First-principles data

With r²SCAN, we obtain for Sc4GeSeS2 (P2/m) a permittivity at 633 nm (ε1) of 4.5 and a permittivity at 633 nm (ε2) of 9.2. With r²SCAN, we obtain for Au3Cu2Pt2 (P-1, No. 2) a permittivity at 633 nm (ε1) of -8.9 and a permittivity at 633 nm (ε2) of 19. With r²SCAN, we obtain for InIrMg (P42/mmc, No. 131) a permittivity at 633 nm (ε1) of -2.8 and a permittivity at 633 nm (ε2) of 5.5. Calculations on In21La4Pd10 (C2/m, No. 12) with r²SCAN yield a permittivity at 633 nm (ε1) of -6.5 and a permittivity at 633 nm (ε2) of 23. Calculations on BiO6PoSr2 (P21/c, No. 14) with r²SCAN yield a permittivity at 633 nm (ε1) of 3.7 and a permittivity at 633 nm (ε2) of 0.22. Calculations on AgAl3Ge2Mg3 (P-62m, No. 189) with r²SCAN yield a permittivity at 633 nm (ε1) of 3.1 and a permittivity at 633 nm (ε2) of 39. With r²SCAN, we obtain for Cu4MgNd (F-43m, No. 216) a permittivity at 633 nm (ε1) of -9.7 and a permittivity at 633 nm (ε2) of 17. Calculations on SrAg6Al4 (P-6m2) with r²SCAN yield a permittivity at 633 nm (ε1) of -13 and a permittivity at 633 nm (ε2) of 12. Calculations on HfTaIr6 (P4/mmm) with r²SCAN yield a permittivity at 633 nm (ε1) of 13 and a permittivity at 633 nm (ε2) of 20. Calculations on Al3Ga4Mo2 (C2/m, No. 12) with r²SCAN yield a permittivity at 633 nm (ε1) of 18 and a permittivity at 633 nm (ε2) of 16. With r²SCAN, we obtain for CoPdV6 (Pm-3, No. 200) a permittivity at 633 nm (ε1) of -20 and a permittivity at 633 nm (ε2) of 39. With r²SCAN, we obtain for NiPtV (Imm2, No. 44) a permittivity at 633 nm (ε1) of 9.0 and a permittivity at 633 nm (ε2) of 41.